Sb_1 on clean RuAl(110) by rev-vdW-DF2 => closest Ru separation at the diffusion saddle point (lowest-barrier hop) 2.57 Å, height above the topmost atom of the clean surface at the saddle point of the lowest-barrier hop 2.13 Å, q_Bader(TS), lowest-barrier hop -0.21 e, Hirshfeld spin moment (absolute value) of the diffusing adatom at the top of the lowest hopping barrier 0.00 μB